When a potassium atom occupying a gallium lattice site (K_Ga) in gallium mononitride (charge -1, spin 1/2, about Cs symmetry, nucleus: K with 5 N at 2.33 to 3.12 Å, part of the defect, 2.33 Å from the atom with the most spin) is calculated with HSE06 (remark: the isotropic part lacks core polarization), the ³⁹K isotropic hyperfine parameter a is 12.2 MHz and the anisotropic ³⁹K hyperfine constant b (A∥ = a + 2b) is 6.68 MHz.